Within transition-state theory on rev-vdW-DF2//r2SCAN+rVV10, the reaction O-H* + BCl3 → O-BCl2* + HCl (first ligand exchange) on Si(100)-(2×1), with one OH and one H on each dimer, and every OH on the same side of the row (1.18 nm² cell) (remark: r2SCAN+rVV10 missed its lab check on barriers) is found to have a decadic logarithm of the rate of passage over the barrier (s⁻¹ per empty site) starting from gas at 1 Torr and 200 °C of 1.8, a decadic logarithm of the rate of passage over the barrier (s⁻¹ per empty site) starting from gas at 1 Torr and 300 °C of 1.6, a decadic logarithm of the rate of passage over the barrier (s⁻¹ per empty site) starting from gas at 1 Torr and 400 °C of 1.5, a base-10 logarithm of the forward reaction rate constant (s⁻¹) from the adsorbed complex at 100 °C of 1.1, a base-10 logarithm of the forward reaction rate constant (s⁻¹) from the adsorbed complex at 200 °C of 3.7 and a base-10 logarithm of the forward reaction rate constant (s⁻¹) from the adsorbed complex at 300 °C of 5.4.
Within transition-state theory on RPBE//r2SCAN+rVV10, the reaction O-H* + SiH3(NSi2H6) → O-SiH2(NSi2H6)* + H2 (first ligand exchange) on α-cristobalite SiO2(101) with 4.9 single silanols per nm² (1.63 nm² cell) (remark: r2SCAN+rVV10 missed its lab check on barriers) is found to have a decadic logarithm of the rate of passage over the barrier (s⁻¹ per empty site) starting from gas at 1 Torr and 100 °C of -25.6, a decadic logarithm of the rate of passage over the barrier (s⁻¹ per empty site) starting from gas at 1 Torr and 200 °C of -20.3, a decadic logarithm of the rate of passage over the barrier (s⁻¹ per empty site) starting from gas at 1 Torr and 300 °C of -16.8 and a decadic logarithm of the rate of passage over the barrier (s⁻¹ per empty site) starting from gas at 1 Torr and 400 °C of -14.3.
The etch step (*Si)2GeCl2 + Cl2(g) → (*Si)GeCl3 + *SiCl (Cl2 breaking the Ge-Si back bond; once the site has reacted with 1 Cl2) on Si₀.₅Ge₀.₅(100)(2×1) with one Cl per dimer atom (at a site where one Ge atom starts bonded to Cl at 2.14, Cl at 2.24, Si at 2.37, Si at 2.46 Å, 1.22 nm² cell) was studied in transition-state theory on HSE06-D3(BJ)//r2SCAN+rVV10 with a ωB97M-V cluster correction (remark: r2SCAN+rVV10 missed its lab check on barriers; a lower path may exist; includes the strain of a crowded layer; one random arrangement of the alloy), where its log10 of the rate in s⁻¹ at which a free site reacts over the barrier with the gas at 1 Torr, 25 °C equals -11.2, its log10 of the rate in s⁻¹ at which a free site reacts over the barrier with the gas at 1 Torr, 250 °C equals -5.5, its log10 of the rate in s⁻¹ at which a free site reacts over the barrier with the gas at 1 Torr, 600 °C equals -2.2, its log10 of the surface reaction rate constant in s⁻¹ at 25 °C, from the adsorbed state equals -5.0 and its log10 of the surface reaction rate constant in s⁻¹ at 250 °C, from the adsorbed state equals 2.0.